Simulation summary

GaN (gallium mononitride), complex of an arsenic dopant on a nitrogen site and a manganese dopant on a gallium site, charge 0, spin 2, about C3v symmetry, nucleus: Ga with 4 N at 1.92 to 1.96 Å, 3.26 Å from the atom with the most spin, mean of 6 alike by hybrid DFT (HSE06) => e²qQ/h for ⁶⁹Ga -8.62 MHz, EFG asymmetry parameter η 0.69, spin density integrated over the atom's Voronoi cell 0.009 electrons, PAW-sphere s spin population of the atom 0.004 electrons, p contribution to the site's PAW-sphere spin magnetisation 0.005 electrons, atomic d spin population ρd (PAW sphere) 0.003 electrons